Crystal & Symmetry & System & Functional & Remark & Result \\
\hline
niobium phosphide NbP$_{2}$ & No. 12 & Ti dopant on a Nb site ($\mathrm{Ti_{Nb}}$), 1 of 12 replaced & r2SCAN meta-GGA & - & unit-cell parameter a 8.861 Å; unit cell dimension b 3.273 Å; c-axis length 7.564 Å; avg. dopant–NN distance (8 neighbors) 2.585 Å; change in average atomic volume -0.447 % \\
Ga$_{6}$PAs$_{3}$Sb$_{2}$ & No. 1 & neutral Ga antisite on the As site ($\mathrm{Ga_{As}}$) (site 3 of 3), 24-atom host supercell, chemical potentials taken from the elemental phases & DFT-LDA & doubtful: it includes the strain energy of another functional's geometry & E$_{form}$ 1.23 eV \\